| Compound | Space group | Method | B_0 [GPa] |
|---|---|---|---|
| Ca₂RhSi | Amm2 | PBEsol | 50 |
| SrYAgSe₃ | C2/m | PBEsol | 55 |
| V2TaNbN4 | P3m1 | SevenNet-l3i5 (machine-learned potential) | 206 |
| MoVS₃Te | P3m1 | r²SCAN+D3(BJ) | 52 |
| Ir₂NiSi₆ | P3̄m1 | PBEsol | 182 |
| NbSi₄GeC₄ | Cm | PBEsol | 174 |
| Sn₂GeSi₅ | P3m1 | PET-OMat-S (machine-learned potential) | 64 |
| CaSnSe₂ | P4/mmm | LDA | 59 |
| Y₃NiLi₂Al₃ | P6̄2m | MACE-MPA-0 (machine-learned potential) | 52 |
| RuAl₂ | I4/mmm | PBEsol | 179 |
| MgAg2Sn | P4/mmm | PBEsol | 80 |
| Hf4ZnInN2 | P-6m2 | PBEsol | 156 |